1. adsorbate-free Al(111) surface, ordered monolayer of the amine C4H11N (R-NH2 → RNH2*, R = butyl), grafting density 3.63 molecules/nm², 1 per simulation cell: rev-vdW-DF2 (remark: this kind of calculation missed its lab check) monolayer thickness d between the uppermost atoms of the uncoated substrate and of the molecules, neglecting H 5.4 Å